Calculated properties

Q: What does r²SCAN give for an O atom (bonded to 1 In, 1 Ga and 1 Zn; to 1 In, 1 Ga and 2 Zn without the defect; 2.10 Å from the defect) at an O vacancy with one H 3.8 Å away (charge -1; as H on metal; the missing O was bonded to 1 In, 1 Ga and 2 Zn; the metals nearest to the vacant site are Zn at 1.6 Å, In at 1.6 Å, Zn at 2.1 Å, Zn at 2.4 Å and Ga at 2.9 Å) in amorphous 1:1:4 indium-gallium-zinc oxide (remark: not checked against measurements; a learned potential made the glass; it may ionize in a larger cell; metals trap two of the electrons, and in HSE06 such forms are almost never as stable as charge +1; without the cell's charged background, about 0.2 eV higher per unit of positive charge; with the core hole its sign may differ)?
A: The initial-state oxygen 1s core-electron binding energy minus its mean value in the film without defects is -0.40 eV and the defect-induced initial-state shift in the O 1s binding energy of the same atom is -0.24 eV.

Q: What does r²SCAN give for an O atom (bonded to 3 Ga; 3.34 Å from the defect) at an O vacancy with one H 3.9 Å away (charge +1; as H on metal; the missing O was bonded to 3 Ga; the metals nearest to the vacant site are Ga at 1.8 Å, Ga at 2.1 Å, Ga at 2.4 Å, Ga at 2.9 Å and Ga at 3.2 Å) in amorphous gallium zinc oxide with an atomic Ga:Zn ratio of 5:1 (remark: not checked against measurements; a learned potential made the glass; without the cell's charged background, about 0.2 eV higher per unit of positive charge; with the core hole its sign may differ)?
A: The initial-state oxygen 1s core-electron binding energy minus its mean value in the film without defects is -0.05 eV and the defect-induced initial-state shift in the O 1s binding energy of the same atom is -0.02 eV.

Q: What does r²SCAN give for an O atom (bonded to 1 In and 2 Ga; 3.41 Å from the defect) at interstitial H (charge +1; as a hydroxyl; nearest metals Ga at 2.4 Å, In at 2.6 Å, Ga at 2.8 Å, Ga at 2.9 Å and In at 3.0 Å) in amorphous indium gallium oxide with an atomic In:Ga ratio of 2:1 (remark: not checked against measurements; a learned potential made the glass; without the cell's charged background, about 0.2 eV higher per unit of positive charge; with the core hole its sign may differ)?
A: The initial-state oxygen 1s core-electron binding energy minus its mean value in the film without defects is 0.19 eV and the defect-induced initial-state shift in the O 1s binding energy of the same atom is 0.26 eV.

Task: estimate the r²SCAN result for an O atom (bonded to 3 Ga; 2.55 Å from the defect) at interstitial H (charge -1; as H on metal; nearest metals Zn at 1.7 Å, Ga at 1.7 Å, Ga at 2.7 Å, Zn at 2.8 Å and Zn at 3.1 Å) in amorphous gallium zinc oxide with an atomic Ga:Zn ratio of 1:2 (remark: not checked against measurements; a learned potential made the glass; usually not the lowest form at this charge; without the cell's charged background, about 0.2 eV higher per unit of positive charge; with the core hole its sign may differ).
Answer: initial-state oxygen 1s core-electron binding energy minus its mean value in the film without defects 0.54 eV and defect-induced initial-state shift in the O 1s binding energy of the same atom -0.26 eV

Q: What does r²SCAN give for an O atom (bonded to 3 Ga; 3.92 Å from the defect) at interstitial H (charge +1; as a hydroxyl; nearest metals Ga at 2.4 Å, Zn at 2.5 Å, Ga at 3.1 Å, Ga at 3.2 Å and Ga at 3.3 Å) in amorphous 1:4:1 indium-gallium-zinc oxide (remark: not checked against measurements; a learned potential made the glass; includes a lasting rearrangement of the glass; without the cell's charged background, about 0.2 eV higher per unit of positive charge; with the core hole its sign may differ)?
A: The initial-state oxygen 1s core-electron binding energy minus its mean value in the film without defects is 0.62 eV and the defect-induced initial-state shift in the O 1s binding energy of the same atom is 0.22 eV.

Task: estimate the r²SCAN result for an O atom (bonded to 2 In and 1 Ga; 2.54 Å from the defect) at an O vacancy (charge +2; the missing O was bonded to 1 In and 2 Ga; nearest metals In at 2.4 Å, Ga at 2.5 Å, Ga at 2.6 Å, Ga at 2.8 Å and Ga at 3.2 Å) in amorphous indium gallium oxide with an atomic In:Ga ratio of 1:2 (remark: not checked against measurements; a learned potential made the glass; includes a lasting rearrangement of the glass; without the cell's charged background, about 0.2 eV higher per unit of positive charge; with the core hole its sign may differ).
Answer: initial-state oxygen 1s core-electron binding energy minus its mean value in the film without defects -0.29 eV and defect-induced initial-state shift in the O 1s binding energy of the same atom 0.39 eV

Task: estimate the r²SCAN result for an O atom (bonded to 2 In and 2 Zn; 3.86 Å from the defect) at an O vacancy (charge 0; the missing O was bonded to 2 In and 2 Zn; nearest metals Zn at 1.7 Å, In at 2.1 Å, In at 2.1 Å, Zn at 2.7 Å and Zn at 3.3 Å) in amorphous indium zinc oxide with an atomic In:Zn ratio of 1:2 (remark: not checked against measurements; a learned potential made the glass; it may ionize in a larger cell; with the core hole its sign may differ).
Answer: initial-state oxygen 1s core-electron binding energy minus its mean value in the film without defects 0.58 eV and defect-induced initial-state shift in the O 1s binding energy of the same atom -0.01 eV

Task: estimate the r²SCAN result for an O atom (bonded to 1 In, 1 Ga and 1 Zn; 2.83 Å from the defect) at an O vacancy with one H 3.8 Å away (charge -1; as H on metal; the missing O was bonded to 3 Ga; the metals nearest to the vacant site are Ga at 1.4 Å, In at 2.1 Å, Zn at 2.4 Å, Ga at 3.3 Å and Ga at 3.4 Å) in amorphous 1:3:2 indium-gallium-zinc oxide (remark: not checked against measurements; a learned potential made the glass; metals trap two of the electrons, and in HSE06 such forms are almost never as stable as charge +1; without the cell's charged background, about 0.2 eV higher per unit of positive charge; with the core hole its sign may differ).
Answer: initial-state oxygen 1s core-electron binding energy minus its mean value in the film without defects -0.37 eV and defect-induced initial-state shift in the O 1s binding energy of the same atom -0.20 eV

Task: estimate the r²SCAN result for an O atom (bonded to 1 In, 1 Ga and 1 Zn; to 1 In, 1 Ga and 2 Zn without the defect; 2.70 Å from the defect) at interstitial H (charge +1; as a hydroxyl; nearest metals Ga at 2.4 Å, Zn at 2.6 Å, In at 2.7 Å, Ga at 3.2 Å and Zn at 3.3 Å) in amorphous InGaZnO4 of low density (4.75 g/cm³) (remark: not checked against measurements; a learned potential made the glass; includes a lasting rearrangement of the glass; without the cell's charged background, about 0.2 eV higher per unit of positive charge; with the core hole its sign may differ).
Answer: initial-state oxygen 1s core-electron binding energy minus its mean value in the film without defects 0.07 eV and defect-induced initial-state shift in the O 1s binding energy of the same atom 0.40 eV

Task: estimate the r²SCAN result for an O atom (bonded to 2 In and 1 Ga; 3.62 Å from the defect) at an O vacancy holding two H (charge 0; as two H on metals; the missing O was bonded to 2 In, 1 Ga and 1 Zn; nearest metals Zn at 1.7 Å, Ga at 2.0 Å, In at 2.8 Å, In at 2.8 Å and In at 3.2 Å) in amorphous In-Ga-Zn oxide (In:Ga:Zn = 3:2:1) (remark: not checked against measurements; a learned potential made the glass; includes a lasting rearrangement of the glass; with the core hole its sign may differ).
Answer: initial-state oxygen 1s core-electron binding energy minus its mean value in the film without defects -0.43 eV and defect-induced initial-state shift in the O 1s binding energy of the same atom -0.30 eV

Task: estimate the r²SCAN result for an O atom (bonded to 2 In and 1 Zn; 3.30 Å from the defect) at interstitial H (charge -1; as H on metal; nearest metals In at 1.8 Å, In at 1.9 Å, In at 3.1 Å, In at 3.3 Å and Ga at 3.4 Å) in amorphous In-Ga-Zn oxide (In:Ga:Zn = 3:1:1) (remark: not checked against measurements; a learned potential made the glass; usually not the lowest form at this charge; without the cell's charged background, about 0.2 eV higher per unit of positive charge; with the core hole its sign may differ).
Answer: initial-state oxygen 1s core-electron binding energy minus its mean value in the film without defects -0.32 eV and defect-induced initial-state shift in the O 1s binding energy of the same atom -0.20 eV

Task: estimate the r²SCAN result for an O atom (bonded to 2 In and 2 Zn; 2.82 Å from the defect) at an O vacancy holding one H (charge -1; as H on metal; the missing O was bonded to 3 In; nearest metals In at 2.1 Å, In at 2.2 Å, In at 2.3 Å, Zn at 3.1 Å and Zn at 3.2 Å) in amorphous indium zinc oxide with an atomic In:Zn ratio of 1:1 (remark: not checked against measurements; a learned potential made the glass; it may ionize in a larger cell; metals trap two of the electrons, and in HSE06 such forms are almost never as stable as charge +1; without the cell's charged background, about 0.2 eV higher per unit of positive charge; with the core hole its sign may differ).
Answer: initial-state oxygen 1s core-electron binding energy minus its mean value in the film without defects 0.04 eV and defect-induced initial-state shift in the O 1s binding energy of the same atom -0.02 eV

Task: estimate the r²SCAN result for an O atom (bonded to 4 Zn; 3.11 Å from the defect) at interstitial H (charge -1; as a hydroxyl; nearest metals Zn at 2.5 Å, Zn at 2.6 Å, Zn at 2.7 Å, Zn at 2.7 Å and In at 2.9 Å) in amorphous indium zinc oxide with an atomic In:Zn ratio of 1:3 (remark: not checked against measurements; a learned potential made the glass; it may ionize in a larger cell; metals trap two of the electrons, and in HSE06 such forms are almost never as stable as charge +1; includes a lasting rearrangement of the glass; without the cell's charged background, about 0.2 eV higher per unit of positive charge; with the core hole its sign may differ).
Answer: initial-state oxygen 1s core-electron binding energy minus its mean value in the film without defects -0.04 eV and defect-induced initial-state shift in the O 1s binding energy of the same atom -0.28 eV

Q: What does r²SCAN give for an O atom (bonded to 2 Ga and 1 Zn; 2.73 Å from the defect) at interstitial H (charge -1; as a hydroxyl; nearest metals Zn at 2.4 Å, Zn at 2.4 Å, Zn at 2.5 Å, Ga at 2.6 Å and Zn at 2.8 Å) in amorphous gallium zinc oxide with an atomic Ga:Zn ratio of 1:5 (remark: not checked against measurements; a learned potential made the glass; metals trap two of the electrons, and in HSE06 such forms are almost never as stable as charge +1; without the cell's charged background, about 0.2 eV higher per unit of positive charge; with the core hole its sign may differ)?
A: The initial-state oxygen 1s core-electron binding energy minus its mean value in the film without defects is -0.18 eV and the defect-induced initial-state shift in the O 1s binding energy of the same atom is 0.00 eV.

Task: estimate the r²SCAN result for an O atom (bonded to 2 In and 2 Ga; 2.40 Å from the defect) at an O vacancy holding one H (charge +1; as H on metal; the missing O was bonded to 4 Ga; nearest metals Ga at 1.9 Å, Ga at 2.2 Å, Ga at 2.3 Å, Ga at 2.5 Å and Ga at 3.3 Å) in amorphous indium gallium oxide with an atomic In:Ga ratio of 1:5 (remark: not checked against measurements; a learned potential made the glass; without the cell's charged background, about 0.2 eV higher per unit of positive charge; with the core hole its sign may differ).
Answer: initial-state oxygen 1s core-electron binding energy minus its mean value in the film without defects 0.53 eV and defect-induced initial-state shift in the O 1s binding energy of the same atom 0.33 eV

Task: estimate the r²SCAN result for an O atom (bonded to 2 In and 2 Zn; 3.61 Å from the defect) at interstitial H (charge -1; as a hydroxyl; nearest metals Zn at 2.3 Å, In at 2.5 Å, Zn at 2.6 Å, In at 2.8 Å and In at 2.8 Å) in amorphous 2:1:3 indium-gallium-zinc oxide (remark: not checked against measurements; a learned potential made the glass; it may ionize in a larger cell; metals trap two of the electrons, and in HSE06 such forms are almost never as stable as charge +1; without the cell's charged background, about 0.2 eV higher per unit of positive charge; with the core hole its sign may differ).
Answer: initial-state oxygen 1s core-electron binding energy minus its mean value in the film without defects -0.05 eV and defect-induced initial-state shift in the O 1s binding energy of the same atom 0.29 eV